First-principles data

At the r2SCAN+rVV10 level, a (102) slab of tetragonal ordered Cd0.75Zn0.25Te (space group I-42m) shows an ionization potential (IP) of 5.49 eV.

At the r2SCAN+rVV10 level, orthorhombic CoHfAs (space group Pnma) shows a mass density of 11.95 g/cc, an E_compound − E_competing phases of 29 meV/atom, a cohesive energy of the solid of 5.74 eV atom⁻¹ and a total DOS at the Fermi energy of 0.10 per eV per atom.

According to r2SCAN, tetragonal Co2Ac2O3Se2 (space group I4/mmm) has a net magnetization of 0.00 μB per atom.

At the a learned potential, quasi-harmonic to first order, on a structure that the potential relaxed and DFT didn't level, alpha-GaAgO2 shows a MLIP-predicted c-axis CTE at 300 K of 4.2 ppm/°C.

At the r2SCAN+DMFT at 600 K with a fixed double counting, paramagnetic level, rhombohedral Al9Ni3Gd (space group R32) shows a paramagnetic DMFT band gap of 0.0 eV, a DMFT quasiparticle mass enhancement m*/mb of 1.04, a DMFT Sommerfeld coefficient per mole of formula units of 5.6 mJ/(mol K²), a largest DMFT instantaneous local moment m_inst along the spin quantisation axis of 0.93 Bohr magnetons and a max. long-lived local moment mz (DMFT, PM phase) of 0.01 Bohr magnetons.

According to r2SCAN, a (11-1) slab of monoclinic Ir4Fe3 (space group C2/m) has a work function of 4.27 eV.

Experimentally, CaO2 (I4/mmm) has a formation enthalpy of -659.4 kJ/mol (298 K). At the r2SCAN level, tetragonal CaO2 (space group I4/mmm) shows a ΔHf of -2.08 eV atom⁻¹.

At the HSE06 level, triclinic V2OF5 (space group P1) shows a net magnetization of 0.00 μB per atom.

According to r2SCAN, a (114) slab of tetragonal Cu2ScSi2 (space group I4/mmm) has a work function of 4.36 eV.

At the r2SCAN level, a (11-23) slab of rhombohedral Nb3N2 (space group R-3c) shows an E_surf of 2.21 J/m2.

At the AFQMC on cohesion (with the RPA's size correction) level, orthorhombic InS (space group Pnnm) shows an E_coh (AFQMC) of 3.50 eV atom⁻¹ and a fraction of the cohesive energy due to electron correlation of 43.1 %.

According to r2SCAN (on a learned potential's structures, which DFT didn't relax again where its forces were small, with any size correction from that potential's own relaxations), tetragonal LiSiBO4 (space group I-4) (ion: Li, by: vacancy, directions: 1) (remark: here with no correction for the supercell's size) has a migration energy for vacancy-mediated Li diffusion along the most favorable pathway of 0.83 eV.

At the r2SCAN level, SrCeN2 (space group R-3m) shows a rigidity modulus of 64 GPa and an E-modulus of 163 GPa.

According to r2SCAN, a (010) slab of perovskite TiMnO3 has an E_surf of 1.12 J/m2.

Experimentally, Mn2VAl (Fm-3m) has an ordered moment of 1.5 μB (L21, for Mn, 298 K, neutron powder diffraction) and a saturation moment per atom of 0.5 μB (L2_1 Heusler). According to r2SCAN, Mn2VAl (space group Fm-3m) has a site magnetic moment (max.) of 3.29 Bohr magnetons, a saturation magnetic polarisation Js of 0.88 T and a magnitude of the spin polarisation of the Fermi-level density of states of 12 %.

According to r2SCAN, a (130) slab of orthorhombic RhTi5 (space group Cmcm) has an E_surf of 2.02 J/m2.

At the r2SCAN level, CaIr3Ga2 (space group P6/mmm) shows a volume per atom of 17.2 A^3/atom.

According to derived from diffusion Monte Carlo on cohesion (with LDA's fixed nodes) and from the RPA on formation and cohesion (on r2SCAN's orbitals), 24R-SiC (space group R3m) has a RPA underbinding in the cohesive energy of 0.37 eV atom⁻¹.

According to HSE06, triclinic V4O7 (space group P-1) has a net magnetization of 0.00 μB per atom.

At the r2SCAN level, trigonal Ni4Co4Fe (space group P-3m1) shows a net magnetization of 1.43 μB per atom.

According to r2SCAN, orthorhombic In2Au2Sr (space group Pnma) has a net magnetization of 0.00 μB per atom.

At the r2SCAN level, a (331) slab of cubic OsWTa2 (space group Fm-3m) shows an E_surf of 3.52 J/m2.

According to r2SCAN, trigonal U2AsN2 (space group P-3m1) has a ΔHf of -1.57 eV atom⁻¹.

According to r2SCAN, tetragonal AlLiTe2 (space group I-42d) has a volume per atom of 30.2 A^3/atom.